Relaxed structures from a DFT study of Mg on Al's site at the Al core of the 30° Shockley partial in AlSb (F-43m)

They can include metastable forms and reference structures, such as a clean host or a free molecule. Learned potentials proposed many of the starting structures, and made any amorphous part.

The defect in the dipole's cell (Al287MgSb288, charge -1), relaxed in r2SCAN:
576
Lattice="23.3494 -21.4254 1.0394 22.1577 21.4254 -0.9375 0 0 17.4789" pbc="T T T"
Sb 13.614 10.252 -0.399
Al 16.154 11.134 -0.262
Al 31.292 11.138 -0.331
Sb 18.73 6.687 -0.211
Sb 26.308 6.67 -0.179
Al 21.26 7.566 -0.176
Al 28.824 7.553 -0.239
Sb 21.23 10.24 -0.191
Sb 28.788 10.226 -0.243
Al 23.755 11.124 -0.186
Sb 16.183 13.815 -0.234
Al 18.722 14.701 -0.156
Al 26.274 14.689 -0.18
Al 18.8 4.015 -0.139
Al 26.384 3.997 -0.119
Sb 23.755 13.799 -0.146
Sb 18.791 17.377 -0.063
Sb 26.3 17.364 -0.096
Al 24 0.435 0.039
Al 16.575 0.456 0.047
Al 21.329 18.286 -0.037
Sb 14.12 -0.489 0.136
Al 14.146 -3.172 0.299
Al 29.278 -3.101 0.254
Sb 31.907 -7.562 0.422
Sb 34.462 -3.91 0.416
Al 11.687 -6.87 0.499
Al 34.436 -6.615 0.524
Sb 11.714 -4.239 0.507
Sb 9.136 -7.633 0.641
Al 6.645 -3.151 0.771
Al 37.022 -3.067 0.912
Sb 6.699 -0.459 0.931
Al 4.251 0.488 1.044
Sb 44.901 -0.46 1.166
Al 42.401 0.451 1.233
Sb 4.609 3.142 1.32
Sb 37.192 -0.409 1.37
Al 7.175 4.016 1.395
Sb 7.236 6.694 1.494
Al 37.575 4.078 1.616
Sb 37.615 6.739 1.656
Al 9.786 7.551 1.702
Sb 12.441 3.074 1.826
Sb 35.069 3.256 1.81
Al 32.585 7.618 1.804
Sb 32.564 10.279 1.83
Al 12.342 11.173 1.76
Sb 14.912 6.684 1.868
Sb 30.092 6.679 1.938
Sb 17.431 10.249 1.935
Sb 10.439 -0.671 1.996
Al 14.969 4.006 1.953
Al 30.158 4.003 2.004
Sb 22.525 6.673 2.017
Al 17.447 7.571 1.96
Al 25.047 7.557 2.006
Sb 25.012 10.23 1.995
Al 19.964 11.132 1.992
Al 27.53 11.113 1.951
Sb 19.978 13.809 2.031
Sb 27.521 13.785 1.986
Al 22.506 14.7 2.049
Sb 32.74 -0.453 2.119
Sb 20.074 3.119 2.069
Sb 27.652 3.11 2.069
Al 22.598 4 2.081
Sb 22.56 17.376 2.142
Al 25.084 18.283 2.116
Sb 25.302 -0.454 2.22
Al 27.813 0.437 2.18
Al 20.238 0.451 2.245
Sb 17.732 -0.451 2.292
Al 12.823 0.447 2.253
Sb 20.403 -18.296 2.395
Al 22.922 -17.374 2.358
Sb 22.998 -14.703 2.433
Al 23 -6.661 2.432
Sb 22.918 -3.989 2.391
Al 17.883 -3.126 2.403
Al 25.448 -3.127 2.378
Al 17.968 -13.805 2.504
Al 25.538 -13.814 2.481
Sb 25.595 -11.173 2.548
Sb 17.948 -11.135 2.548
Al 20.468 -10.267 2.469
Sb 20.481 -7.583 2.464
Sb 28.065 -7.591 2.493
Al 15.426 -6.711 2.549
Sb 15.38 -4.034 2.499
Sb 30.565 -4.013 2.48
Al 33.088 -3.078 2.533
Al 28.082 -10.279 2.559
Al 30.591 -6.694 2.581
Al 10.402 -3.285 2.618
Al 35.053 0.718 2.619
Sb 33.167 -11.178 2.689
Al 12.932 -10.291 2.674
Sb 12.923 -7.627 2.71
Sb 35.715 -7.555 2.741
Al 7.875 -6.758 2.84
Sb 7.887 -4.094 2.904
Al 38.263 -6.7 2.98
Al 8.165 0.457 3
Sb 38.325 -4.022 3.071
Al 40.887 -3.141 3.17
Sb 3.082 -0.461 3.237
Al 0.588 0.462 3.301
Sb 41.152 -0.472 3.398
Al 38.654 0.402 3.503
Sb 8.503 3.082 3.563
Sb 38.803 3.102 3.75
Al 11.079 3.912 3.943
Sb 11.076 6.616 3.916
Al 36.363 7.608 3.861
Al 33.865 4.177 4.005
Sb 33.824 6.816 3.996
Al 13.609 7.555 4.029
Sb 13.614 10.25 3.971
Al 31.307 11.137 4.036
Al 28.832 7.567 4.128
Sb 28.795 10.239 4.126
Al 16.152 11.139 4.109
Sb 16.173 13.822 4.14
Sb 16.256 3.113 4.178
Sb 31.423 3.105 4.176
Al 18.791 4.004 4.235
Al 26.385 3.999 4.248
Sb 18.723 6.679 4.16
Sb 26.317 6.673 4.188
Al 21.254 7.562 4.194
Sb 21.231 10.238 4.178
Al 23.756 11.127 4.183
Sb 23.766 13.804 4.221
Al 18.713 14.702 4.219
Al 26.288 14.696 4.188
Al 31.517 0.408 4.328
Sb 23.874 3.112 4.275
Sb 18.772 17.378 4.319
Sb 26.342 17.375 4.269
Al 21.308 18.284 4.339
Sb 29.017 -0.463 4.41
Sb 21.531 -0.439 4.423
Al 16.41 0.449 4.445
Al 24.04 0.44 4.396
Sb 24.166 -18.289 4.536
Al 19.147 -17.394 4.595
Al 26.71 -17.4 4.565
Al 21.737 -13.815 4.626
Sb 24.254 -7.589 4.631
Al 19.218 -6.698 4.643
Sb 19.151 -4.021 4.586
Sb 26.727 -4.028 4.586
Al 21.656 -3.108 4.56
Al 29.251 -3.127 4.629
Sb 13.88 -0.471 4.562
Sb 19.216 -14.716 4.671
Sb 26.791 -14.736 4.655
Al 29.322 -13.825 4.715
Sb 21.756 -11.139 4.655
Sb 29.389 -11.143 4.744
Al 16.703 -10.257 4.737
Al 24.301 -10.275 4.667
Sb 16.7 -7.585 4.72
Al 26.781 -6.707 4.663
Al 14.102 -3.142 4.672
Sb 14.199 -11.162 4.833
Sb 31.917 -7.558 4.79
Sb 34.484 -3.906 4.781
Al 31.916 -10.254 4.861
Al 11.628 -6.698 4.877
Al 34.448 -6.612 4.89
Sb 11.593 -4 4.891
Sb 9.13 -7.62 5.01
Al 6.711 -3.159 5.136
Sb 6.981 -0.478 5.241
Al 35.114 0.718 5.235
Al 37.065 -3.097 5.259
Al 4.45 0.446 5.379
Sb 44.821 -0.461 5.562
Al 42.323 0.454 5.639
Sb 37.43 -0.472 5.716
Sb 4.647 3.112 5.689
Al 7.199 4.001 5.747
Sb 7.255 6.682 5.855
Al 37.606 4.083 5.955
Sb 37.629 6.744 6.024
Sb 35.115 3.235 6.133
Al 9.799 7.547 6.067
Al 12.353 11.176 6.134
Sb 12.402 3.047 6.218
Sb 14.9 6.665 6.242
Al 32.577 7.627 6.208
Sb 32.558 10.285 6.216
Al 14.947 3.981 6.331
Al 30.145 4.005 6.341
Sb 30.085 6.682 6.307
Al 17.439 7.562 6.329
Sb 17.43 10.24 6.301
Al 27.527 11.109 6.321
Sb 20.079 3.122 6.438
Sb 27.642 3.106 6.439
Sb 22.527 6.674 6.385
Al 25.048 7.556 6.372
Sb 25.01 10.228 6.364
Al 19.963 11.126 6.359
Sb 19.982 13.802 6.396
Sb 27.515 13.779 6.362
Al 22.509 14.698 6.414
Sb 32.959 -0.393 6.471
Al 22.602 4.001 6.45
Sb 22.567 17.373 6.5
Al 25.091 18.283 6.471
Sb 17.76 -0.456 6.594
Sb 25.268 -0.465 6.611
Al 27.768 0.432 6.581
Al 20.257 0.454 6.582
Al 22.911 -17.384 6.731
Sb 20.386 -18.293 6.769
Sb 22.988 -14.709 6.81
Al 25.52 -13.816 6.824
Al 20.502 -10.253 6.847
Sb 20.47 -7.577 6.84
Al 22.995 -6.697 6.813
Sb 15.38 -4.038 6.841
Sb 22.922 -4.019 6.752
Sb 30.587 -3.991 6.844
Al 17.882 -3.13 6.758
Al 25.444 -3.137 6.752
Al 12.668 0.428 6.804
Al 17.981 -13.801 6.87
Sb 17.979 -11.131 6.906
Sb 25.549 -11.14 6.868
Al 28.084 -10.258 6.904
Sb 28.079 -7.575 6.867
Al 15.429 -6.713 6.904
Al 30.613 -6.677 6.948
Al 33.118 -3.044 6.888
Al 12.927 -10.294 7.014
Sb 12.925 -7.632 7.005
Sb 33.184 -11.182 7.065
Sb 35.713 -7.552 7.114
Al 7.869 -6.77 7.219
Al 10.375 -3.281 7.193
Sb 7.865 -4.11 7.311
Al 38.258 -6.694 7.362
Sb 38.307 -4.013 7.468
Sb 3.124 -0.46 7.53
Al 40.866 -3.13 7.553
Al 0.627 0.462 7.616
Al 8.005 0.483 7.557
Sb 10.372 -0.665 7.809
Sb 41.058 -0.454 7.821
Al 38.552 0.477 7.964
Sb 8.469 3.11 7.955
Sb 38.787 3.151 8.135
Al 36.363 7.616 8.227
Al 11.059 3.926 8.326
Al 33.866 4.056 8.347
Sb 11.072 6.624 8.291
Sb 13.624 10.251 8.34
Sb 33.852 6.728 8.353
Al 13.609 7.557 8.4
Al 31.286 11.138 8.409
Sb 16.276 3.115 8.545
Sb 31.389 3.133 8.533
Sb 18.729 6.69 8.529
Al 28.822 7.552 8.501
Sb 21.229 10.24 8.549
Sb 28.783 10.224 8.497
Al 16.162 11.134 8.477
Sb 16.185 13.815 8.505
Al 31.604 0.469 8.615
Sb 23.868 3.104 8.647
Al 18.798 4.019 8.601
Al 26.382 3.994 8.62
Sb 26.306 6.667 8.56
Al 21.259 7.566 8.563
Al 23.754 11.125 8.554
Sb 23.755 13.8 8.593
Al 18.723 14.701 8.583
Al 26.273 14.688 8.56
Sb 26.3 17.363 8.644
Sb 29.096 -0.454 8.745
Sb 18.792 17.377 8.676
Al 21.33 18.286 8.703
Sb 21.487 -0.454 8.799
Al 23.999 0.431 8.779
Al 16.574 0.457 8.787
Sb 24.177 -18.289 8.898
Al 26.715 -17.39 8.91
Al 21.649 -3.128 8.923
Sb 14.119 -0.488 8.875
Al 19.148 -17.389 8.976
Sb 19.215 -14.711 9.046
Sb 26.788 -14.716 9.002
Al 21.737 -13.817 9.007
Sb 21.753 -11.141 9.037
Al 24.282 -10.257 9.037
Sb 24.262 -7.578 9.012
Al 19.202 -6.694 9.025
Al 26.792 -6.698 9.039
Sb 19.133 -4.017 8.957
Sb 26.738 -4.019 8.956
Al 14.143 -3.171 9.039
Al 29.267 -3.122 8.993
Al 29.329 -13.836 9.073
Sb 29.366 -11.15 9.097
Al 16.711 -10.257 9.1
Sb 16.683 -7.583 9.092
Sb 14.19 -11.139 9.196
Al 31.903 -10.258 9.218
Sb 31.911 -7.561 9.162
Al 11.686 -6.87 9.239
Sb 11.712 -4.239 9.247
Sb 34.464 -3.909 9.155
Al 34.442 -6.614 9.263
Sb 9.135 -7.633 9.381
Al 6.646 -3.154 9.511
Al 37.024 -3.064 9.65
Sb 6.701 -0.463 9.671
Al 4.252 0.478 9.782
Sb 44.901 -0.46 9.906
Al 42.401 0.452 9.972
Sb 37.195 -0.404 10.106
Sb 4.616 3.129 10.055
Al 7.18 4.011 10.133
Sb 7.244 6.689 10.234
Al 37.579 4.081 10.355
Sb 37.62 6.742 10.394
Al 9.793 7.548 10.44
Sb 35.071 3.258 10.548
Al 32.583 7.617 10.542
Al 12.353 11.174 10.498
Sb 12.442 3.073 10.567
Sb 14.913 6.684 10.609
Sb 32.559 10.278 10.567
Sb 10.439 -0.67 10.736
Al 14.969 4.006 10.693
Al 30.156 4 10.742
Sb 30.091 6.677 10.676
Al 17.448 7.573 10.701
Al 25.046 7.557 10.746
Sb 17.433 10.249 10.677
Sb 25.011 10.23 10.735
Al 19.965 11.133 10.733
Al 27.528 11.114 10.691
Sb 27.521 13.785 10.726
Sb 20.073 3.12 10.806
Sb 27.65 3.105 10.808
Al 22.597 4 10.82
Sb 22.525 6.673 10.756
Sb 19.979 13.809 10.771
Al 22.506 14.7 10.789
Sb 32.74 -0.453 10.859
Al 27.811 0.432 10.92
Sb 22.56 17.376 10.882
Al 25.084 18.283 10.857
Sb 17.731 -0.451 11.031
Sb 25.3 -0.461 10.959
Al 12.823 0.447 10.993
Al 20.236 0.452 10.98
Sb 20.403 -18.294 11.135
Al 22.924 -17.385 11.099
Sb 22.927 -4.017 11.116
Al 17.88 -3.126 11.144
Al 25.449 -3.134 11.123
Sb 22.994 -14.711 11.184
Al 17.975 -13.803 11.247
Al 25.526 -13.824 11.193
Sb 25.548 -11.147 11.209
Al 20.501 -10.253 11.234
Sb 20.473 -7.577 11.208
Sb 28.069 -7.585 11.243
Al 22.997 -6.695 11.198
Sb 15.377 -4.032 11.237
Sb 30.562 -4.013 11.221
Sb 17.977 -11.133 11.273
Al 28.081 -10.266 11.271
Al 15.423 -6.708 11.289
Al 30.601 -6.693 11.323
Al 33.087 -3.078 11.271
Sb 33.182 -11.18 11.424
Al 12.927 -10.291 11.408
Sb 12.921 -7.627 11.448
Al 10.401 -3.285 11.359
Al 35.055 0.719 11.357
Sb 35.717 -7.554 11.481
Al 7.874 -6.758 11.581
Sb 7.887 -4.094 11.645
Al 38.265 -6.699 11.719
Al 8.165 0.457 11.741
Sb 38.326 -4.02 11.809
Al 40.887 -3.14 11.909
Sb 3.082 -0.461 11.978
Al 0.588 0.462 12.041
Sb 41.153 -0.472 12.137
Al 38.655 0.402 12.242
Sb 8.502 3.082 12.304
Sb 38.803 3.103 12.49
Al 36.363 7.608 12.599
Al 11.078 3.912 12.684
Al 33.865 4.178 12.743
Sb 11.076 6.616 12.658
Sb 33.824 6.817 12.733
Sb 13.615 10.25 12.713
Al 13.609 7.555 12.77
Al 16.152 11.14 12.85
Al 31.306 11.137 12.774
Sb 16.256 3.113 12.919
Sb 31.423 3.105 12.914
Sb 18.724 6.679 12.9
Sb 26.317 6.673 12.927
Al 21.254 7.562 12.934
Al 28.832 7.567 12.866
Sb 21.231 10.238 12.918
Sb 28.794 10.239 12.864
Al 23.756 11.127 12.924
Sb 16.173 13.823 12.881
Al 26.288 14.697 12.928
Sb 23.874 3.111 13.013
Al 18.791 4.004 12.975
Al 26.386 3.998 12.986
Sb 23.767 13.804 12.961
Al 18.713 14.703 12.959
Sb 26.342 17.376 13.01
Al 24.04 0.44 13.135
Al 31.518 0.408 13.068
Sb 18.772 17.378 13.059
Al 21.308 18.284 13.08
Sb 29.018 -0.463 13.15
Sb 21.532 -0.441 13.151
Al 16.41 0.448 13.185
Sb 24.166 -18.289 13.279
Al 19.147 -17.394 13.339
Al 26.71 -17.398 13.284
Sb 19.151 -4.021 13.323
Sb 26.727 -4.028 13.331
Al 21.656 -3.11 13.284
Sb 13.88 -0.471 13.303
Sb 19.216 -14.716 13.415
Sb 26.79 -14.734 13.369
Al 21.737 -13.815 13.382
Al 29.321 -13.823 13.446
Sb 21.756 -11.139 13.417
Al 24.3 -10.273 13.402
Sb 24.253 -7.587 13.393
Al 19.218 -6.698 13.402
Al 26.781 -6.707 13.419
Al 14.102 -3.142 13.414
Al 29.251 -3.127 13.372
Sb 29.387 -11.141 13.457
Al 16.702 -10.257 13.46
Sb 16.699 -7.586 13.457
Sb 31.916 -7.557 13.533
Sb 34.483 -3.907 13.519
Sb 14.198 -11.162 13.56
Al 31.915 -10.253 13.58
Al 11.628 -6.698 13.616
Al 34.447 -6.613 13.63
Sb 11.592 -4 13.631
Sb 9.13 -7.619 13.75
Al 6.71 -3.156 13.876
Al 37.064 -3.099 13.997
Sb 6.977 -0.474 13.981
Al 35.114 0.717 13.972
Al 4.448 0.457 14.117
Sb 44.822 -0.46 14.302
Al 42.323 0.454 14.378
Sb 4.639 3.126 14.423
Sb 37.429 -0.474 14.452
Al 7.194 4.007 14.484
Sb 7.246 6.687 14.594
Al 37.603 4.081 14.694
Sb 37.624 6.741 14.762
Al 9.792 7.551 14.804
Sb 35.113 3.234 14.87
Al 32.578 7.628 14.946
Al 12.343 11.175 14.871
Sb 12.4 3.048 14.959
Sb 14.899 6.665 14.983
Sb 30.086 6.684 15.046
Sb 17.428 10.24 15.042
Sb 32.561 10.286 14.953
Al 14.946 3.981 15.071
Al 30.147 4.009 15.079
Sb 22.528 6.673 15.124
Al 17.438 7.561 15.069
Al 25.049 7.555 15.112
Sb 25.011 10.228 15.104
Al 19.962 11.126 15.1
Al 27.529 11.109 15.061
Sb 19.981 13.803 15.136
Sb 27.516 13.779 15.102
Sb 32.96 -0.393 15.211
Sb 20.081 3.118 15.175
Sb 27.644 3.111 15.178
Al 22.603 4 15.189
Al 22.509 14.699 15.153
Sb 22.568 17.374 15.239
Al 25.092 18.288 15.211
Sb 17.762 -0.457 15.333
Sb 25.271 -0.458 15.349
Al 20.261 0.449 15.316
Al 27.771 0.438 15.321
Sb 20.386 -18.295 15.51
Al 22.909 -17.374 15.473
Al 25.53 -13.806 15.538
Sb 25.585 -11.166 15.532
Sb 22.915 -3.991 15.477
Al 17.885 -3.13 15.499
Al 25.444 -3.129 15.497
Al 12.668 0.429 15.545
Sb 22.991 -14.703 15.561
Al 17.975 -13.801 15.615
Sb 17.95 -11.131 15.631
Al 20.471 -10.266 15.613
Al 28.077 -10.271 15.616
Sb 20.479 -7.582 15.584
Sb 28.073 -7.58 15.618
Al 15.431 -6.715 15.645
Al 22.997 -6.66 15.577
Sb 15.382 -4.04 15.579
Sb 30.589 -3.991 15.585
Al 33.118 -3.044 15.627
Al 12.931 -10.294 15.749
Sb 12.926 -7.632 15.744
Al 30.602 -6.678 15.689
Sb 33.169 -11.179 15.799
Sb 35.71 -7.553 15.854
Al 10.376 -3.28 15.933
Al 7.869 -6.768 15.959
Al 38.256 -6.694 16.102
Sb 7.865 -4.108 16.051
Sb 38.305 -4.013 16.208
Al 40.865 -3.13 16.293
Sb 3.125 -0.454 16.269
Al 8.004 0.487 16.297
Al 0.628 0.466 16.356
Sb 10.371 -0.663 16.549
Sb 41.057 -0.455 16.561
Al 38.546 0.468 16.703
Sb 8.463 3.115 16.694
Sb 38.774 3.138 16.875
Sb 11.065 6.628 17.03
Al 36.362 7.617 16.966
Al 11.055 3.929 17.065
Al 33.869 4.059 17.086
Sb 33.852 6.73 17.093
Al 13.603 7.558 17.139
Sb 16.277 3.114 17.284
Sb 31.393 3.141 17.272
Al 31.612 0.479 17.354
Sb 23.87 3.107 17.387
Sb 21.487 -0.447 17.539
Sb 29.106 -0.436 17.484
Sb 24.175 -18.285 17.637
Al 26.711 -17.374 17.65
Al 19.132 -17.406 17.716
Sb 26.776 -14.703 17.741
Al 21.698 -13.813 17.747
Sb 24.261 -7.493 17.747
Sb 19.136 -4.018 17.696
Sb 26.759 -3.991 17.695
Al 21.649 -3.119 17.663
Sb 19.194 -14.739 17.786
Al 29.317 -13.828 17.812
Sb 21.673 -11.173 17.778
Sb 29.35 -11.144 17.835
Al 16.705 -10.258 17.839
Mg 24.276 -10.253 17.781
Sb 16.685 -7.583 17.832
Al 19.207 -6.697 17.764
Al 26.773 -6.665 17.778
Sb 14.186 -11.138 17.935
Al 31.886 -10.26 17.956
